DFT results

alpha-PrB3O6, (10-1) face by r2SCAN+rVV10 (remark: 4f levels left out) => VBM depth below vacuum 6.63 eV
ZnHPO4·H2O in P-1 by r2SCAN+rVV10 => bulk modulus B 57 GPa
SrGaGe in P63/mmc by r2SCAN, intrinsic part, bands filled at 300 K (remark: two meshes differ by 13) => SHC for spin along the spin-current direction (r2SCAN) 22 ħ/e S/cm
Ca4TiSn3Si4O20 in P-1 by PBE0 => heat of formation -2.75 eV/atom